Calculations on rhombohedral LaGaO3 (space group R-3c) (+1.5% biaxial strain in the (0001) plane, other dimensions held) with DFT-PBEsol yield a mean distance to the nearest neighbour of 2.082 Å, a shortest distance from Ga to its first shell of neighbours of 2.000 Å and a longest distance from Ga to its first shell of neighbours of 2.000 Å. With DFT-PBEsol, we obtain for Cl2 F2 Hg1 K2 (space group I4/mmm) a density of 3.474 g/cm³, a mean distance to the nearest neighbour of 2.391 Å, a lattice constant a of 5.349 Å, a lattice constant c of 12.96 Å and a mean distance from the Hg site to its 2 nearest neighbours of 2.183 Å. With MACE-MPA-0+D3(BJ) (machine-learned potential), we obtain for Ge1 O7 Si1 Y2 (space group Cm) a bulk modulus of 128 GPa. With DFT (LDA), we obtain for Hf3 Mo1 N4 (space group Pmn2₁) a lattice constant a of 5.693 Å, a lattice constant b of 5.970 Å, a lattice constant c of 5.156 Å, a density of 13.03 g/cm³, a mean distance to the nearest neighbour of 2.209 Å and a shortest distance from Mo to its first shell of neighbours of 2.199 Å. Calculations on Ag7 Li1 (space group Fm3̄m) (+1.5% shear strain between [001] and [110]) with DFT (LDA) yield an energy relative to the unstrained cell of 0.585 meV/atom and a shear stress of 0.887 GPa. With DFT-PBEsol, we obtain for Nb2 O6 Pb1 (space group R3) (+0.5% biaxial strain in the (0001) plane) a strain normal to the (0001) plane of -0.066 %. With DFT-PBEsol, we obtain for ordered Mo₀.₅W₀.₅N (space group P6̄m2) (+1.6% biaxial strain in the (10-10) plane) a density of states within about 0.2 eV of the Fermi level of 0.548 states/eV per atom, an energy relative to the unstrained cell of 12.20 meV/atom and a mean in-plane stress, positive in tension of 11.99 GPa. Calculations on NbRuN2 (space group P-6) with MACE-MPA-0 (machine-learned potential) yield an elastic constant C11 of 154.1 GPa, an elastic constant C12 of 388.3 GPa, an elastic constant C13 of 153.6 GPa, an elastic constant C33 of 340.7 GPa and an elastic constant C44 of 26.40 GPa. Calculations on Mo1 Ni1 O7 V1 (space group P1̄) with PBE+U yield a net moment of 0.30 μB/atom. Calculations on Al4 As2 N1 P1 (space group P4̄2m) (at 2 GPa) with GFN1-xTB (tight binding) yield a volume of 18.4 Å³/atom. With DFT (LDA), we obtain for Nb2 Pt1 S2 Se4 (space group P3m1) a density of states within about 0.2 eV of the Fermi level of 0.502 states/eV per atom. Calculations on Ag2 Cu1 Sn1 (space group Pmm2) (+2% uniaxial strain along [010]) with DFT-PBE yield a volume of 18.3 Å³/atom.